| Crystal | System | Method | Remark | Result |
|---|---|---|---|---|
| amorphous SiO2 surface with an OH density of 4.1 nm⁻² | reaction O-H* + HfI4 → O-HfI3* + HI at a full inhibitor layer of butylphosphonic acid (bound by BuPO3H2 + OH* → PC4H10O3* + H2O; 3.4 per nm²), 10 Pa gas pressure, 1.45 nm² cell | transition-state theory on rev-vdW-DF2//r²SCAN+rVV10 | not checked against measurements; an unconfirmed saddle; one patch of a glass that a learned potential made; the slab has a lower form; with estimated vibrations | log10 of the rate constant from the adsorbed state in s⁻¹ at 250 °C -11.5 |
| hydroxylated m-ZrO2(-111) surface (4.5 bridging OH/nm²) | reaction MoCl5 → MoCl4* + Cl* at a full inhibitor layer of (dimethylamino)trimethylsilane (bound by SiMe3(NMe2) + H* → SiC3H9* + C2H7N; 3.0 per nm²), less one molecule per cell,, 10 Pa gas pressure, 1.33 nm² cell | transition-state theory on HSE06-D3(BJ)//r²SCAN+rVV10 | not checked against measurements; with estimated vibrations | log10 of the rate constant from the adsorbed state in s⁻¹ at 400 °C 9.5 |
| amorphous Si3N4 film surface with NH2 and NH site densities of 4.3 and 4.3 nm⁻², respectively | reaction N-H* + APTES → N-Si(OEt)2(C3H8N)* + EtOH (APTES = (3-aminopropyl)triethoxysilane), 10 Pa gas pressure, 1.16 nm² cell | transition-state theory on ωB97M-V//r²SCAN+rVV10 | r2SCAN+rVV10 missed its lab check on sticking probabilities; a higher saddle may lie on the way; crowded by its periodic images; its edge-sharing tetrahedra may be unusually reactive; one patch of a glass that a learned potential made; the slab has a lower form; with estimated vibrations | log10 of the rate constant from the adsorbed state in s⁻¹ at 250 °C -1.7 |
| bare Ru(0001) | reaction [C6H15O3Si]* + Hf(MeCp)2Me(OMe) → Me* + [C6H15O3Si]Hf(MeCp)2(OMe)* (Hf(MeCp)2Me(OMe) = methoxo(methyl)bis(methylcyclopentadienyl)hafnium) at a full inhibitor layer of trimethoxy(propyl)silane (bound by Si(nPr)(OMe)3 → SiC6H15O3* + ½ H2; 1.9 per nm²), 1.57 nm² cell, gas at 10 Pa | transition-state theory on optB88-vdW//r²SCAN+rVV10 | not checked against measurements; with estimated vibrations | log10 of the rate constant from the adsorbed state in s⁻¹ at 250 °C -8.8 |
| amorphous HfO2 with 6.7 OH per nm² | reaction SiPh(OMe)3 → SiPh(OMe)2* + OMe* (SiPh(OMe)3 = trimethoxy(phenyl)silane), 1.19 nm² cell, gas at 10 Pa | transition-state theory on optB88-vdW//r²SCAN+rVV10 | r2SCAN+rVV10 missed its lab check on sticking probabilities; a lower path may exist; a proton moves first, over the path's highest saddle; includes a surface proton's move; one patch of a glass that a learned potential made; other bonds change too | log10 of the rate constant from the adsorbed state in s⁻¹ at 250 °C 12.7 |
| bare TiN(100) | reaction [C5HF6O2]* + MoCl5 → Cl* + [C5HF6O2]MoCl4* at a full inhibitor layer of hexafluoroacetylacetone (enol) (bound by Hhfac → C5HO2F6* + ½ H2; 2.8 per nm²), 1.78 nm² cell, gas at 10 Pa | transition-state theory on optB88-vdW//r²SCAN+rVV10 | not checked against measurements; from a constrained structure, not a true saddle; the adsorbed precursor is ionized, so this holds only at about one per cell; with estimated vibrations | log10 of the rate constant from the adsorbed state in s⁻¹ at 400 °C -15.8 |
| bare W(110) | reaction [C6H13S]* + Hf(NMe2)4 → NMe2* + [C6H13S]Hf(NMe2)3 (Hf(NMe2)4 = tetrakis(dimethylamido)hafnium) at a full inhibitor layer of hexanethiol (bound by HexSH → C6H13S* + ½ H2; 6.1 per nm²), 1.48 nm² cell, gas at 10 Pa | transition-state theory on rev-vdW-DF2//r²SCAN+rVV10 | not checked against measurements; from a constrained structure, not a true saddle; with estimated vibrations | log10 of the rate constant from the adsorbed state in s⁻¹ at 250 °C -105.5 |
| clean Cu(111) | reaction [C4H10N]* + HfCl4 → Cl* + [C4H10N]HfCl3 at a full inhibitor layer of butylamine (bound by BuNH2 → C4H10N* + ½ H2; 6.1 per nm²), 10 Pa gas pressure, 1.48 nm² cell | transition-state theory on rev-vdW-DF2//r²SCAN+rVV10 | not checked against measurements; from a constrained structure, not a true saddle; with estimated vibrations | log10 of the rate constant from the adsorbed state in s⁻¹ at 250 °C -14.3 |
| Co native oxide surface model: wurtzite CoO(0001), 5.7 OH/nm², all bridging | reaction [C4H9S]* + HfCl4 → Cl* + [C4H9S]HfCl3 at a full inhibitor layer of butanethiol (bound by BuSH + OH* → C4H9S* + H2O; 5.7 per nm²), less one molecule per cell,, 10 Pa gas pressure, 1.40 nm² cell | transition-state theory on optB88-vdW//r²SCAN+rVV10 | not checked against measurements; from a constrained structure, not a true saddle; the constraint may raise the top; the products lie above the transition state; this method nearly closes the oxide's gap; with estimated vibrations | log10 of the rate constant from the adsorbed state in s⁻¹ at 250 °C -0.5 |
| amorphous WO3 with 4.1 OH per nm² (a model of tungsten's native oxide) | reaction O-H* + RuO4 → O* and (RuO4·H)*, 1.46 nm² cell, gas at 10 Pa | transition-state theory on optB88-vdW//r²SCAN+rVV10 | r2SCAN+rVV10 missed its lab check on sticking probabilities; one patch of a glass that a learned potential made; with estimated vibrations | log10 of the rate constant from the adsorbed state in s⁻¹ at 250 °C -0.3 |
| bare Mo(110) | reaction [O]* + MoO2Cl2 → Cl* + [O]MoO2Cl* at a full inhibitor layer of pivalic acid (bound by tBuCOOH → C5H9O* + O* + ½ H2; 2.6 per nm²), 1.54 nm² cell, gas at 10 Pa | transition-state theory on optB88-vdW//r²SCAN+rVV10 | not checked against measurements; from a constrained structure, not a true saddle; the top may be a constrained point on the way into the layer; with estimated vibrations | log10 of the rate constant from the adsorbed state in s⁻¹ at 400 °C 9.9 |
| amorphous TiO2 surface with an OH density of 4.1 nm⁻² | reaction [C5H6N]* + Ru(tmm)(CO)3 → [C5H6N]Ru(tmm)(CO)2* + CO (Ru(tmm)(CO)3 = tricarbonyl(trimethylenemethane)ruthenium) at a full inhibitor layer of pyridine (bound by pyridine + H* → C5H6N*; 1.4 per nm²), less one molecule per cell,, 10 Pa gas pressure, 1.46 nm² cell | transition-state theory on rev-vdW-DF2//r²SCAN+rVV10 | not checked against measurements; an unconfirmed saddle; one patch of a glass that a learned potential made; with estimated vibrations | log10 of the rate constant from the adsorbed state in s⁻¹ at 250 °C -6.7 |
| amorphous Al2O3 surface with an OH density of 7.2 nm⁻² | reaction O-H* + HfCl4 → O-HfCl3* + HCl at a full inhibitor layer of acetylacetone (enol) (bound by Hacac + OH* → C5H7O2* + H2O; 3.6 per nm²), 10 Pa gas pressure, 1.11 nm² cell | transition-state theory on rev-vdW-DF2//r²SCAN+rVV10 | not checked against measurements; one patch of a glass that a learned potential made; the slab has a lower form; with estimated vibrations | log10 of the rate constant from the adsorbed state in s⁻¹ at 250 °C -9.4 |
| bare Co(0001) | reaction HfCl4 → HfCl3* + Cl* at a full inhibitor layer of acetylacetone (enol) (bound by Hacac → C5H7O2* + ½ H2; 2.7 per nm²), 1.47 nm² cell, gas at 10 Pa | transition-state theory on rev-vdW-DF2//r²SCAN+rVV10 | not checked against measurements; from a constrained structure, not a true saddle; the inhibitors move aside, over an unknown barrier; the top may be a constrained point on the way into the layer; with estimated vibrations | log10 of the rate constant from the adsorbed state in s⁻¹ at 250 °C 11.8 |
| amorphous Ta2O5 surface with an OH density of 4.7 nm⁻² | reaction O-H* + HfCp2Me2 → O-Hf(C5H5)Me2* + CpH (HfCp2Me2 = bis(cyclopentadienyl)dimethylhafnium), 10 Pa gas pressure, 1.27 nm² cell | transition-state theory on optB88-vdW//r²SCAN+rVV10 | r2SCAN+rVV10 missed its lab check on sticking probabilities; one patch of a glass that a learned potential made; the slab has a lower form; with estimated vibrations | log10 of the rate constant from the adsorbed state in s⁻¹ at 250 °C -0.4 |
| (NH2 + H)/Si(100)-(2×1) (1 NH2 and 1 H per dimer, all NH2 on the same side of the row) | reaction BuSH → SBu* + H* (by S-H scission, opening one of the surface's Si-Si bonds; BuSH = butanethiol), 10 Pa gas pressure, 1.18 nm² cell | transition-state theory on optB88-vdW//r²SCAN+rVV10 | r2SCAN+rVV10 missed its lab check on sticking probabilities; with estimated vibrations | log10 of the rate constant from the adsorbed state in s⁻¹ at 250 °C -5.2 |
| amorphous InGaZnO4 surface with an OH density of 6.9 nm⁻² | reaction O-H* + HfCl4 → O-HfCl3* + HCl at a full inhibitor layer of butanethiol (bound by BuSH + OH* → C4H9S* + H2O; 5.2 per nm²), 10 Pa gas pressure, 1.16 nm² cell | transition-state theory on optB88-vdW//r²SCAN+rVV10 | not checked against measurements; a higher saddle may lie on the way; from a constrained structure, not a true saddle; one patch of a glass that a learned potential made; the slab has a lower form; the true top may be higher; with estimated vibrations | log10 of the rate constant from the adsorbed state in s⁻¹ at 250 °C 2.8 |